When CuCrF6 (R-3, rhombohedral) is calculated with r2SCAN+U, the mass density is 4.31 g/cc and the formation energy with respect to competing phases is -18 meV/atom.

When MgCdSe2 (I-42d, tetragonal) is calculated with r2SCAN+rVV10, the mass density is 4.50 g/cc, the formation energy with respect to competing phases is 13 meV/atom and the crystal binding energy relative to isolated atoms is 3.22 eV atom⁻¹.

When Nd2Pd2Ag (P4/mbm) is calculated with DFT-r2SCAN, the mass density is 8.75 g/cc, the formation energy with respect to competing phases is 18 meV/atom and the DOS(EF) is 0.67 per eV per atom.

When In3GaO6 (R-3, rhombohedral) is calculated with DFT-r2SCAN, the mass density is 6.93 g/cc, the formation energy with respect to competing phases is 19 meV/atom and the crystal binding energy relative to isolated atoms is 4.57 eV atom⁻¹.

We ran DFT-r2SCAN on Zr8C3N2 (R-3m, rhombohedral) and found that its mass density is 6.52 g/cc, its formation energy with respect to competing phases is 13 meV/atom, its crystal binding energy relative to isolated atoms is 7.15 eV atom⁻¹ and its DOS(EF) is 0.43 per eV per atom.

We ran DFT-r2SCAN on NbFe6Ge6 (P6/mmm, hexagonal) and found that its mass density is 8.11 g/cc, its formation energy with respect to competing phases is 11 meV/atom, its crystal binding energy relative to isolated atoms is 4.55 eV atom⁻¹ and its DOS(EF) is 0.49 per eV per atom.

When Sr3Pt4As4 (Immm) is calculated with DFT-r2SCAN, the mass density is 9.32 g/cc, the formation energy with respect to competing phases is 67 meV/atom, the crystal binding energy relative to isolated atoms is 4.58 eV atom⁻¹ and the DOS(EF) is 0.46 per eV per atom.

When beta-tantalum oxynitride is calculated with r2SCAN+D4, the mass density is 11.00 g/cc and the formation energy with respect to competing phases is -70 meV/atom.

When Ti2V3C4 (C2/m, monoclinic) is calculated with DFT-r2SCAN, the mass density is 5.29 g/cc, the formation energy with respect to competing phases is 7 meV/atom and the crystal binding energy relative to isolated atoms is 6.76 eV atom⁻¹.

We ran DFT-r2SCAN on fluorite-type PtGa2 (Fm-3m, cubic) and found that its mass density is 10.62 g/cc, its formation energy with respect to competing phases is -44 meV/atom, its crystal binding energy relative to isolated atoms is 4.41 eV atom⁻¹ and its DOS(EF) is 0.36 per eV per atom.

We ran r2SCAN+rVV10 on InSbS2 (R-3m, rhombohedral) and found that its mass density is 5.08 g/cc, its formation energy with respect to competing phases is 107 meV/atom, its crystal binding energy relative to isolated atoms is 3.35 eV atom⁻¹ and its DOS(EF) is 0.15 per eV per atom.

When Sc3AlN2 (P6_3/mmc, hexagonal) is calculated with DFT-r2SCAN, the mass density is 3.62 g/cc, the formation energy with respect to competing phases is 59 meV/atom, the crystal binding energy relative to isolated atoms is 5.78 eV atom⁻¹ and the DOS(EF) is 0.35 per eV per atom.